DFT results

monoclinic Mg₂RhCoSb₂ (space group C2/c, no. 15), Bi substitutional on Sb (BiSb), 1/8 substitution by DFT-HSE06 → electronic density of states near the Fermi level (within about 0.4 eV) 0.245 states/eV per atom, spin polarisation near the Fermi level 33.52 %, total spin magnetic moment of the cell 7.603 μ_B, maximum site-projected spin moment 1.806 μ_B
tetragonal Ba₂S (space group P4/nmm, no. 129), neutral native Ba interstitial (Baᵢ), cell size N_atoms = 24 by r2SCAN+SOC → electronic density of states near the Fermi level (within about 0.4 eV) 0.718 states/eV per atom
Cr2B (space group I4/mcm) by DFT (LDA) → electronic density of states near the Fermi level (within about 0.4 eV) 0.841 states/eV per atom
cubic PaO₂ (space group Fm-3m, no. 225), Gd substitutional on Pa (GdPa), 1/8 substitution by DFT-PBEsol → electronic density of states near the Fermi level (within about 0.4 eV) 1.041 states/eV per atom, spin polarisation near the Fermi level -14.79 %, total spin magnetic moment of the cell 5.087 μ_B, maximum site-projected spin moment 6.727 μ_B
PtSeTe (space group P21/m), P substituting for Te, 12.5% P by DFT-PBEsol → electronic density of states near the Fermi level (within about 0.4 eV) 0.318 states/eV per atom
rhombohedral Al₈C₃N₄ (space group R-3m, no. 166), S substitutional on N (SN) (site 2 of 2), 1/12 substitution by OFR2 → electronic density of states near the Fermi level (within about 0.4 eV) 0.092 states/eV per atom
FeCo2NiB4 (space group Pm) by r2SCAN+rVV10 → electronic density of states near the Fermi level (within about 0.4 eV) 0.332 states/eV per atom
cubic NdPd₃S₄ (space group Pm-3n, no. 223) by vdW-DF2 → electronic density of states near the Fermi level (within about 0.4 eV) 0.532 states/eV per atom, spin polarisation near the Fermi level 49.43 %, maximum site-projected spin moment 2.947 μ_B
orthorhombic Y₅Co₂Pt (space group Fmmm, no. 69) by BLYP → electronic density of states near the Fermi level (within about 0.4 eV) 0.934 states/eV per atom
orthorhombic WAl₃ (space group Pmm2, no. 25), Mo substitutional on W (MoW), 1/8 substitution by AM05 → electronic density of states near the Fermi level (within about 0.4 eV) 0.351 states/eV per atom
triclinic SbP (space group P-1, no. 2), neutral interstitial O atom (Oᵢ), cell size N_atoms = 36 by SOGGA → electronic density of states near the Fermi level (within about 0.4 eV) 0.188 states/eV per atom
rhombohedral Sn₃Ge₄ (space group R-3m, no. 166), Al substitutional on Ge (AlGe) (site 2 of 4), 1/24 substitution by DFT-PBEsol (remark: doubtful: it relaxed to a cell whose proportions differ from the given one's by over 8%) → electronic density of states near the Fermi level (within about 0.4 eV) 0.132 states/eV per atom
monoclinic LaRh₂NiB (space group P2/m, no. 10) by DFT-PBEsol → electronic density of states near the Fermi level (within about 0.4 eV) 0.229 states/eV per atom
tetragonal Ti₂TaSn (space group P4₂/mmc, no. 131), Zr substitutional on Ti (ZrTi), 1/16 substitution by r2SCAN+rVV10 → electronic density of states near the Fermi level (within about 0.4 eV) 1.308 states/eV per atom
orthorhombic Ba₆Mg₅Ag (space group Cmmm, no. 65) by HISS → electronic density of states near the Fermi level (within about 0.4 eV) 0.806 states/eV per atom
trigonal Hf₄ZrSe₆Te₄ (space group P3m1, no. 156), neutral native Se interstitial (Seᵢ), cell size N_atoms = 45 by DFT-PBEsol → electronic density of states near the Fermi level (within about 0.4 eV) 0.251 states/eV per atom
rhombohedral Mg₅Y (space group R32, no. 155), neutral Y-site vacancy (VY), cell size N_atoms = 24 by DFT-HSE06 → electronic density of states near the Fermi level (within about 0.4 eV) 0.500 states/eV per atom
tetragonal TiNbCN (space group P4mm, no. 99), neutral Nb-site vacancy (VNb) (next to 1 C and 5 N), cell size N_atoms = 32 by OFR2 → electronic density of states near the Fermi level (within about 0.4 eV) 0.360 states/eV per atom
triclinic Hf₃Zr₄CN₆ (space group P1, no. 1), neutral Hf-site vacancy (VHf) (site 1 of 3), cell size N_atoms = 28 by DFT (LDA) → electronic density of states near the Fermi level (within about 0.4 eV) 0.254 states/eV per atom
fcc PuH₂, La substitutional on Pu (LaPu), 1/8 substitution by DFT-HSE06 (remark: not the ground state) → electronic density of states near the Fermi level (within about 0.4 eV) 0.210 states/eV per atom, spin polarisation near the Fermi level 5.14 %, total spin magnetic moment of the cell 36.89 μ_B, maximum site-projected spin moment 4.508 μ_B
TaRhNiCu (space group I-4m2), Ru substituting for Rh, 20% Ru by DFT-HSE06 → electronic density of states near the Fermi level (within about 0.4 eV) 0.372 states/eV per atom
delta-Pd₂Al₃ (space group P-3m1, no. 164), Sn substitutional on Pd (SnPd), 1/18 substitution by r2SCAN+SOC → electronic density of states near the Fermi level (within about 0.4 eV) 0.201 states/eV per atom
orthorhombic Sr₄Pt₂Cd₆Al₅Ga₃ (space group Fmm2, no. 42) by DFT (LDA) → electronic density of states near the Fermi level (within about 0.4 eV) 0.444 states/eV per atom
trigonal Al₅BN₃As₃ (space group P3m1, no. 156), C substitutional on N (CN) (site 1 of 3), 1/12 substitution by mBEEF → electronic density of states near the Fermi level (within about 0.4 eV) 0.066 states/eV per atom